Calculated properties

Calculations on a neutral Ce-on-Al antisite in CeIrAlH2 [P63/mmc] (30-atom cell) with PBEsol yield an avg. 1NN radial relaxation around the defect (+ outward, − inward) of 0.004 Å and a maximum host-atom displacement of 0.182 Å.

Calculations on PdCuSn [I4/mmm, tetragonal] with MS-PBEl yield an electronic density of states near the Fermi level (within about 0.4 eV) of 0.369 states/eV per atom.

Calculations on neutral Pt on the Ge site in Ti₃Pt₃Ge₂Si [Imm2, orthorhombic] (36-atom cell, chemical potentials of the pure elements) with TM (remark: doubtful: it includes the strain energy of another functional's geometry) yield a defect formation energy of 2.5 eV.

With LDA, we obtain for neutral Mg on the Pd site in Mg₅Pd [P4/mmm, tetragonal] (24 atoms/cell) an electronic density of states near the Fermi level (within about 0.4 eV) of 0.401 states/eV per atom.

Calculations on the (100) face of LiCl [P4₂/mnm, tetragonal] (film thickness 13.1 Å) with r2SCAN+D4 yield an E_vac − E_VBM of 7.9 eV.

With r2SCAN+rVV10, we obtain for the (010) face of ScAlGe [Cmcm, orthorhombic] (film thickness 19.6 Å) a work function Φ of 3.0 eV.

With PBEsol, we obtain for a (110) film of La₃AuZn₂ (about 8 Å thick, with copper in place of the outermost gold) a work function Φ of 3.1 eV.

Calculations on a Ta-for-Ti substitution in Hf₃Ti₂C₅ [C2/m, monoclinic] (1 out of 6) with optB88-vdW yield an electronic density of states near the Fermi level (within about 0.4 eV) of 0.162 states/eV per atom.